| formula | symmetry | case | method | theoretical minimum direct band gap [eV] |
|---|---|---|---|---|
| Zn₄MgSe₅ | I4̄ | (100) face, 13.5 Å film | DFT (r2SCAN) | 1.665 |